Simulation summary

| Formula | Space group | Case | Theory | Remark | Result |
|---|---|---|---|---|---|
| tetragonal iridium oxide (IrO<sub>2</sub>) | P4<sub>2</sub>/mnm, no. 136 | Bi dissolved, chemical-potential range limited by precipitation of the pure elements or by vacancies forming spontaneously, without other compounds as competing phases | optB86b-vdW on r2SCAN geometries | the same calculation in r2SCAN missed its lab check | activation energy for Ir-vacancy-mediated diffusion at equilibrium under Ir-rich conditions, referenced to the most stable site 7.16 eV; equilibrium E<sub>a</sub> for Ir-vacancy-assisted diffusion from the ground-state site, O-rich 4.32 eV |
| O₂Si-back-bonded Si dangling bond near the SiO<sub>2</sub>/Si(111) interface | - | 1.4 Å into the amorphous SiO2 from interface 1, total charge +1, reaction: Si-H → bare Si + H in a nearby bond | r2SCAN + transition-state theory with a kT/h prefactor | one path at one site in one model; the same calculation in HSE06 missed its lab check | common logarithm of the zero-point-corrected back-reaction rate in s⁻¹ at 125 °C 8.7; common logarithm of the zero-point-corrected back-reaction rate in s⁻¹ at 400 °C 10.6 |
| GaAlAs2 (P-4m2) with Si on 12.5% of the Ga sites (1.4×10²¹ cm⁻³) | - | ordered alloy, periodic array of neutral dopants, at the undoped r2SCAN lattice, no spin-orbit coupling | LAK on r2SCAN geometries | not checked against measurements | impurity scattering potential for electrons (rms matrix element times cell volume) at q = 1.11 Å⁻¹ and 0.00 eV from the conduction band edge 75 eV Å³ |
| β-Si3N4(0001) with 6.0 NH2 and 6.0 NH per nm² | - | band of the skeletal bend at CH bonded to two C and Hf (the lower in wavenumber of 2 such; 2 modes per cell) at the reacting site after the step N-H* + HfCp(NMe2)3 → N-Hf(C5H5)(NMe2)2* + HNMe2, 1.5 nm² cell | DFT-PBEsol | not checked against measurements; the product may have lower forms; rough, from few k-points | per-cell infrared absorption intensity summed over x and y in the surface plane 50 km/mol |
| PtSSe over ZrS<sub>2</sub> (S, Pt and Se planes from the bottom up) under AbC AbC-to-AbC BcA sliding | - | site letters run upward, cations lowercase and anions uppercase, layers constrained to equal in-plane lattice constants | DFT (LDA) | not checked against measurements | interlayer shear strength τ<sub>s</sub> out of AbC AbC stacking 971 MPa |
| Al(CH<sub>3</sub>CH(CH<sub>2</sub>)CH<sub>3</sub>)2(CH<sub>2</sub>CHCH<sub>2</sub>)* → Al(CH<sub>3</sub>CH(CH<sub>2</sub>)CH<sub>3</sub>)2* + CH<sub>2</sub>CHCH<sub>2</sub>* on Al-terminated NiAl(100) | - | - | harmonic transition-state theory on r2SCAN+rVV10//rev-vdW-DF2 | the same calculation in rev-vdW-DF2 missed its lab check on barriers | log10(k<sub>f</sub>/s⁻¹) at 200 °C 9.0; log10(k<sub>f</sub>/s⁻¹) at 300 °C 9.7; log10(k<sub>f</sub>/s⁻¹) at 400 °C 10.2; log10 of the reverse rate coefficient in s⁻¹ per surface site at 300 °C, for unit coverages of the reacting species 5.5; log10 of the reactive uptake coefficient per gas-surface collision at T = 300 °C 0.0 |
| Si<sub>3</sub>N<sub>4</sub> on the polar planes of Al<sub>0.25</sub>Ga<sub>0.75</sub>N | - | N atom (bonded to 1 Si at 1.78 Å, 1 Al at 1.92 Å and 2 Ga at 1.99 to 2.07 Å; 0.0 Å from the defect's centre; 0.6 Å into the Al0.25Ga0.75N from the interface at the N face (000-1) of Al0.25Ga0.75N) at an N dangling bond (backed by two Ga and one Al) (charge +1; 0.6 Å into the Al0.25Ga0.75N from the interface at the N face (000-1) of Al0.25Ga0.75N) in a stack | HSE06 ΔSCF | atoms' shifts narrowly missed their lab check; one small model of the interface; the defect has rebonded away from its first site | N 1s CLS vs. the same atom with the defect absent 0.22 eV |
| elementary step SiH<sub>2</sub>I<sub>2</sub>* → SiHI<sub>2</sub>* + H* on NiSi(111) (Ni/Si termination, CO precoverage 8.6 nm⁻²) | - | surface cell area 1.16 nm² | r2SCAN+rVV10//rev-vdW-DF2 | the same calculation in rev-vdW-DF2 missed its lab check on clean surfaces' barriers; the surface itself rearranges; the layer rearranges into a higher form than its reference, and a lower one may exist; the barrier may be too low, as DFT didn't follow the whole path | activation energy of the reverse reaction from the separately adsorbed products 1.43 eV; TS energy vs. gas-phase reactant 1.51 eV |